ScY₆GdSi₈O₂₈ (space group P1); r2SCAN (remark: the magnetic order is undecided); net magnetization: 0.2 μB per atom
Hg₃PdRh₄FeMn₃ (space group Pmm2); r2SCAN (remark: the magnetic order is undecided); net magnetization: 1.5 μB per atom